Calculations on the recoil ejection of Cu from the surface of F-modified Cu(111) (9.1 F nm⁻² added to the bare surface) (Cu launched straight out along the surface normal, 9×Cu-Cu + 2×Cu-F bonds, 1.33 Å under the highest atom, A = 0.66 nm², T = 0 K) with r²SCAN yield a pre-kick average length of its Cu-Cu surface bonds of 2.55 Å, a mean length of its Cu-F bonds to the surface before the kick of 2.12 Å, a q_Bader of the kicked Cu (before the kick) of 0.37 e, a mean partial charge from Bader analysis on the copper attached to it before momentum transfer of 0.20 e and a mean partial charge from Bader analysis on the fluorine attached to it before momentum transfer of -0.67 e.